[PBE] Dy2O3 (P-3m1): density of states within about 0.2 eV of the Fermi level = 4.916 states/eV per atom, spin polarisation near the Fermi level = -100 %, largest spin moment on one atom = 4.877 μB
[PBEsol] HfZrN2 (R-3m), -2.25% biaxial strain in the (0001) plane: density of states within about 0.2 eV of the Fermi level = 0.290 states/eV per atom, mean Fermi velocity = 8.376 10⁵ m/s, energy relative to the unstrained cell = 18.50 meV/atom, mean in-plane stress, positive in tension = -11.55 GPa